When Cs2CaMnCl6 (space group Fm-3m, no. 225) is calculated with r2SCAN+U+rVV10, the nearest neighbours (Mn–Cl) is 2.53 Å, the nearest neighbours (Ca–Cl) is 2.69 Å and the nearest neighbours (Cs–Cl) is 3.69 Å.